amorphous InGaZnO4 of low density (4.75 g/cm³), H atom (neighbours Zn at 1.53 Å (which has 2 O); nearest O at 3.10 and 3.13 Å) at an O vacancy holding one H (charge -1; as H on metal; the missing O was bonded to 2 In and 1 Zn; nearest metals In at 1.4 Å, In at 2.4 Å, Zn at 2.6 Å, Ga at 3.1 Å and In at 3.7 Å) by DFT (r2SCAN) (remark: such values missed their lab check, which had only other elements; a learned potential made the glass; metals trap two of the electrons, and in HSE06 such forms are almost never as stable as charge +1) → quadrupole coupling C_Q of ²H 0.074 MHz, field-gradient asymmetry η 0.03